[PBEsol] InNiRhLi (F4̄3m, cubic): ΔEf = -0.22 eV/atom
[AM05] Mg₃PbSeTe₃ (Pmm2, orthorhombic): ΔEf = -0.70 eV/atom
[HSE06] GaHg₂Ca₃ (P4/mmm, tetragonal): ΔEf = -0.52 eV/atom
[HSE06] Al₆NbZr (Cmmm, orthorhombic) (remark: doubtful: it includes the strain energy of another functional's geometry): ΔEf = -0.51 eV/atom
[HSE06] NbTiGeC (P6̄m2, hexagonal): ΔEf = -0.79 eV/atom
[rSCAN] MgCd7Te8 (P3m1) (remark: doubtful: it includes the strain energy of another functional's geometry): ΔEf = -0.61 eV/atom
[MACE-MPA-0+D3(BJ) (machine-learned potential)] Cu2CdSiTe3S (Cm): ΔEf = -0.20 eV/atom
[PBEsol] PtTe₃ (P4/mmm, tetragonal): ΔEf = 0.07 eV/atom
[LDA] V3S5Se (P3m1) (remark: doubtful: it includes the strain energy of another functional's geometry): ΔEf = -0.98 eV/atom
[r²SCAN+rVV10] PdHfBa₂O₆ (Fm3̄m, cubic) (remark: doubtful: it includes the strain energy of another functional's geometry): ΔEf = -2.78 eV/atom
[PBEsol] Zr₃C₂Si (P6₃/mmc, hexagonal): ΔEf = -0.91 eV/atom
[r2SCAN] PtNiRh₄La₂B₂ (I4/mmm, tetragonal): ΔEf = -0.71 eV/atom
[PBEsol] CaPbF₄ (P4/mmm, tetragonal): ΔEf = -3.14 eV/atom
[rVV10] Ag₂TeBr₆ (R3̄, rhombohedral): ΔEf = -0.61 eV/atom
[r²SCAN+D3(BJ)-ATM+SOC] LaAg4Al2 (I4/mmm): ΔEf = -0.26 eV/atom
[optB88-vdW] CdLiPO₄ (I4̄, tetragonal): ΔEf = -2.10 eV/atom